DFT results

CaCu(CO3)2 in P-1
functional: r²SCAN shifted to the HSE06 gap
zero-frequency electronic refractive index: 1.71
electronic dielectric constant: 2.92
589 nm refractive index: 1.73
static electronic birefringence: 0.250
birefringence value (Δn) at λ = 589 nm: 0.272
Abbe value: 39

NiV2Te2O10 in P-1
functional: r²SCAN+U
conduction-band effective mass 39° off the ac-plane normal: 2.4 mₑ
me* (40° from c*): 7.5 mₑ
electron mass 3° off the a-axis: 18 mₑ

YPtGa2Al4 in P4/mmm
functional: DFT (r2SCAN)
DOS at the Fermi level: 0.18 per eV per atom

perfluoropentacene (C22F14)
functional: r²SCAN+rVV10
E_f: -0.69 eV per atom

Ta4AlB in P4/mcc
functional: DFT (r2SCAN)
⟨ε2^inter⟩ (800–2500 nm): 28

Dy6Ni2Ga in Immm
functional: DFT (r2SCAN)
spectral extent of optical hyperbolicity: 0.00 eV
⟨ε2^inter⟩ (800–2500 nm): 40

CaTiSeO6 in P-31c
functional: DFT (r2SCAN)
minimum Se–O interatomic distance: 1.80 Å
minimum Ti–O interatomic distance: 1.96 Å
minimum Ca–O interatomic distance: 2.38 Å

Rb2TlHoF6 in I4/m
functional: DFT (r2SCAN)
electric field gradient (EFG) Vzz at rubidium nuclei: -6.36 ×10²¹ V/m²
asymmetry parameter of the electric field gradient at Rb: 0.00
absolute value of the nuclear quadrupole coupling constant of rubidium: 20.5 MHz
max. NQR freq. (Rb): 10.3 MHz
electric field gradient (EFG) Vzz at thallium nuclei: -1.16 ×10²¹ V/m²
asymmetry parameter of the electric field gradient at Tl: 0.00